Computed values

formula, symmetry, case, method, V/N [Å3/atom]
Ni₂Si₀.₁₂₅Ge₀.₈₇₅O₄, "Fd3̄m, no. 227", random alloy, r²SCAN+U, 10